Calculated properties

According to r2SCAN, RhAsSe [#29] (same cell size and shape as RhAsS) has a mean distance to the nearest neighbour of 2.387 Å and a mean distance from the Se site to its 4 nearest neighbours of 2.433 Å. At the r2SCAN level, D022 tantalum trialuminide (applied [100]–[001] shear of +0.75%) shows a mean distance to the nearest neighbour of 2.711 Å, a shortest distance from Ta to its first shell of neighbours of 2.712 Å and a longest distance from Ta to its first shell of neighbours of 2.875 Å.